Computed values

SevenNet-0 (machine-learned potential) predicts that Co4SnGe7 (P-43m) has a bulk modulus of 109 GPa.

PET-MAD-S 1.6 (machine-learned potential) predicts that LaInAl3 (I4mm) has a bulk modulus of 74 GPa.

PET-OMAD-S (machine-learned potential) gives TiCd₂Sn intermetallic (P4/mmm) a bulk modulus of 84 GPa.

DFT-PBEsol gives NiAu4Cu (P4/mmm) a bulk modulus of 179 GPa.